NaYRuH6 (space group F-43m) / HSE06 hybrid DFT / theoretical minimum direct band gap 3.998 eV
Zr2Au2GaAl (space group P-6m2) / LAK / D(E) averaged from about 0.2 eV below to about 0.2 eV above E_F 0.711 states/eV per atom
W2Nb (space group Cmcm), -1.2% biaxial strain in the (100) plane / HISS+SOC / theoretical electronic band gap 0.00 eV
LaY2Cu (space group P4mm) / DFT (PBEsol) (remark: without LO-TO splitting) / top zone-centre optical mode 133 cm-1